Simulation summary

When an O atom (neighbours In at 2.06 Å (which has 6 O), In at 2.07 Å (6 O), In at 2.20 Å (6 O)) in a-In-Zn-O (cation ratio In:Zn = 5:1) (quenched sample no. 3, free of defects) is calculated with r2SCAN ΔSCF (remark: not checked against measurements; a learned potential made the glass), the O 1s core-level binding energy shift relative to the O average in the defect-free film is -0.48 eV.
When an O atom (neighbours Ga at 1.84 Å (which has 4 O), Zn at 1.98 Å (4 O), Zn at 2.01 Å (3 O); 2.67 Å from the defect) at an O vacancy holding two H (charge 0; as two H on metals; the missing O was bonded to 1 Ga and 2 Zn; nearest metals Ga at 1.8 Å, Zn at 2.0 Å, Zn at 2.1 Å, Zn at 2.8 Å and Zn at 3.7 Å) in a-Ga-Zn-O (cation ratio Ga:Zn = 1:1) is calculated with r2SCAN ΔSCF (remark: not checked against measurements; a learned potential made the glass), the O 1s core-level binding energy shift relative to the O average in the defect-free film is -0.19 eV.
We ran r2SCAN ΔSCF on an O atom (neighbours In at 2.12 Å (which has 6 O), In at 2.12 Å (3 O), In at 2.13 Å (5 O), In at 2.42 Å (6 O); 2.65 Å from the defect) at an O vacancy holding two H (charge 0; as two H on metals; the missing O was bonded to 4 In; nearest metals In at 1.7 Å, In at 2.4 Å, In at 2.4 Å, In at 2.8 Å and Zn at 3.7 Å) in a-In-Zn-O (cation ratio In:Zn = 2:1) (remark: not checked against measurements; a learned potential made the glass; includes a lasting rearrangement of the glass) and found that its O 1s core-level binding energy shift relative to the O average in the defect-free film is 0.14 eV.
When an O atom (bonded to 1 H at 0.96 Å and 2 Al at 1.82 to 1.98 Å; bonded to the added H; 3.2 Å into the amorphous Al2O3 from the interface at the Si face (0001) of 4H-SiC) at interstitial H (charge +1; 4.0 Å into the amorphous Al2O3 from the interface at the Si face (0001) of 4H-SiC) in a stack of Al$_2$O$_3$/4H-SiC(0001) is calculated with HSE06 ΔSCF (remark: atoms' shifts narrowly missed their lab check; one small model of the interface), the O 1s core-level shift (CLS) referenced to the same atom in the defect-free cell is 3.61 eV.
We ran r2SCAN ΔSCF on C on O's site next to Sn on Hf's site in monoclinic HfO2 (P21/c) (charge +2, on the O site with 3 Hf at 2.04 to 2.14 Å, atom: O with 1 C at 1.44 Å and 2 Hf at 2.16 to 2.17 Å, 1.4 Å from the defect) (remark: such values missed their lab check) and found that its O 1s core-level shift relative to the same site in the perfect crystal is 1.80 eV, its O 1s core-level binding energy shift relative to the average over O sites in the perfect crystal is 1.56 eV, its initial-state term of ΔE$_B$(O 1s) (defective minus perfect crystal, same site) is 1.62 eV and its final-state term of the O 1s CLS (referenced to the equivalent site in the defect-free bulk) is 0.18 eV.
When an O atom (neighbours Ga at 1.81 Å (which has 3 O), Zn at 1.97 Å (4 O), In at 2.09 Å (6 O); 1.98 Å from the defect) at an O vacancy holding one H (charge -1; as H on metal; the missing O was bonded to 1 In, 1 Ga and 1 Zn; nearest metals Zn at 1.5 Å, In at 2.1 Å, Ga at 2.5 Å, Zn at 3.3 Å and Zn at 3.4 Å) in amorphous phase of In-Ga-Zn-O with 5:1:3 cation stoichiometry is calculated with r2SCAN ΔSCF (remark: not checked against measurements; a learned potential made the glass; it may ionize in a larger cell; metals trap two of the electrons, and in HSE06 such forms are almost never as stable as charge +1; without the cell's charged background, about 0.2 eV higher per unit of positive charge), the O 1s core-level binding energy shift relative to the O average in the defect-free film is -0.91 eV.
We ran LAK ΔSCF on r2SCAN geometries on an added O atom (bonded to 2 Hf at 1.93 to 1.97 Å with an angle of 111°; 4.1 Å into the monoclinic HfO2(010) from the electrode's outer plane) at interstitial O (4.1 Å into the monoclinic HfO2(010) from the electrode's outer plane) in a stack of TiN(001)/HfO$_2$(010)/TiN(001) heterostructure with HfO$_2$ in the monoclinic phase (remark: atoms' shifts narrowly missed their lab check; one small model of the interface; the stack has a lower, rebuilt form; includes a wider rearrangement of the stack; atoms move off their sites; the shift's zero is unsure by a few tenths of an eV) and found that its O 1s XPS chemical shift relative to the average binding energy 3–5.5 Å from the metal electrode in defect-free monoclinic HfO$_2$(010) is -1.28 eV.
When an O atom (neighbours Ga at 1.88 Å (which has 4 O), Ga at 1.93 Å (4 O), Ga at 1.94 Å (5 O); 2.36 Å from the defect) at an O vacancy (charge 0; the missing O was bonded to 3 Ga; nearest metals Ga at 1.5 Å, Ga at 1.6 Å, Ga at 2.1 Å, Ga at 3.2 Å and Ga at 3.4 Å) in a-Ga$_2$O$_3$ is calculated with r2SCAN ΔSCF (remark: not checked against measurements; a learned potential made the glass), the O 1s core-level binding energy shift relative to the O average in the defect-free film is 0.20 eV.
We ran r2SCAN ΔSCF on an O atom (bonded to 1 Si at 1.66 Å and 3 Al at 1.96 to 2.05 Å; bonded to the added Si; 3.2 Å into the amorphous Al2O3 from the electrode's outer plane) at Si on Al's site (3.1 Å into the amorphous Al2O3 from the electrode's outer plane) in a stack of W(110)/a-Al$_2$O$_3$/W(110) stack with 6.2 extra O atoms per nm² (remark: atoms' shifts narrowly missed their lab check; one small model of the interface; the stack has a lower, rebuilt form; includes a wider rearrangement of the stack) and found that its O 1s core-level shift (CLS) referenced to the same atom in the defect-free cell is 0.73 eV.
When an O atom (in C2H3O2; bonded to C, and to Zr of the surface) of reacted acetic acid (split into C2H3O2 (on Zr) and H (on O)) on OH-terminated m-ZrO$_2$(001) (7.5 bridging OH nm⁻²) (0.93 nm⁻² coverage) is calculated with HSE06 ΔSCF on r2SCAN+rVV10 geometries (remark: not checked against measurements; other products may be lower), the O 1s core-electron binding energy shift (ΔCEBE) relative to O bound to C in an isolated AcOH molecule is -1.63 eV.
We ran PBEsol ΔSCF on r2SCAN+rVV10 geometries on an O atom (bonded to C, and to Pd of the surface) of intact adsorbed acetic acid on bare Pd(111) surface (0.95 nm⁻² coverage) (remark: not checked against measurements) and found that its O 1s binding energy shift relative to O bonded to C in gas-phase AcOH (work function of the adsorbate-free surface added) is -1.09 eV.
We ran r2SCAN ΔSCF on an O atom (of a hydroxyl; neighbours Zn at 2.08 Å (which has 4 O), Zn at 2.08 Å (4 O), In at 2.17 Å (6 O); H at 0.987 Å; 0.99 Å from the defect) at interstitial H (charge +1; as a hydroxyl; nearest metals Zn at 2.5 Å, Zn at 2.5 Å, In at 2.6 Å, In at 2.7 Å and In at 2.8 Å) in amorphous phase of In-Ga-Zn-O with 1:3:2 cation stoichiometry (remark: a learned potential made the glass; without the cell's charged background, about 0.2 eV higher per unit of positive charge) and found that its O 1s core-level binding energy shift relative to the O average in the defect-free film is 1.65 eV.